Compound & Space group & Method & D(E$_F$) [per eV per atom] \\
\hline
BaInSn4 & F-43m & r2SCAN meta-GGA & 0.43 \\
Pd$_{15}$GaBi$_4$ & P4/mmm, tetragonal & r2SCAN meta-GGA & 0.61 \\